Simulation summary

Compound  Symmetry  System  Functional  Remark  Result
Zr₅Se₈  Cm  -  r²SCAN+rVV10  -  exfoliation energy per unit area 22.5 meV Å⁻²; E_exf 42 meV/atom; N(EF) of the monolayer 0.45 per eV per atom; work function difference ΔΦ between the two faces of the monolayer 0.57 eV; out-of-plane distance between a layer's outermost nuclei 9.70 Å
TmPdGa₂(110) surface  Cmcm  outermost layer Tm, subsurface Pd  r²SCAN  -  average surface stress (fxx + fyy)/2 (positive in tension) 1.1 N/m
rock-salt indium arsenide(100) surface  Fm-3m  outermost layer InAs, subsurface InAs  r²SCAN  -  Δz of surface As (positive away from the slab center) 0.05 Å; Δz of surface In (positive away from the slab center) -0.13 Å
SrWO₄ (strontium tungstate)  P4/nbm  interstitial hydrogen  r²SCAN with HSE06 band edges  -  transition level ε(+/-) measured from the VBM 4.05 eV; transition level ε(+/-) measured down from the CBM 1.29 eV
AgInAl₄Te₈(100) surface  C2  outermost layer Te (out of AlTe₂), subsurface AlTe (out of AlTe₂) and Te, from the bulk band edges  r²SCAN+rVV10  -  E_vac − E_VBM 5.51 eV
BaGa₂As₂  P2₁/c  carbon-on-arsenic substitution, site 4e at 0.24 0.68 0.05, in the growth that favours it most  r²SCAN+rVV10 with HSE06 band edges  further charges may be stable  formation energy in the +1 charge state with the Fermi level at the valence band maximum 3.30 eV; formation energy in the -1 charge state with the Fermi level at the valence band maximum 3.01 eV
diamond-cubic carbon  -  interstitial oxygen diffusion, neutral  r²SCAN  -  Em (3D) 3.07 eV
Ca2VO4Cl  Pbcm  interstitial H  r²SCAN with HSE06 band edges  -  zero-phonon line (ZPL) for hole capture at q = 0 3.42 eV; lattice relaxation energy for hole capture by the 0 charge state 1.19 eV; average vibrational quantum for hole capture by a center of charge 0 75 meV; lower limit on the Huang–Rhys factor for hole capture by a center of charge 0 15.9; ΔEb (classical, nonradiative hole capture, q = 0) 1.04 eV; luminescence band maximum for radiative capture of a hole by the defect with charge 0 2.23 eV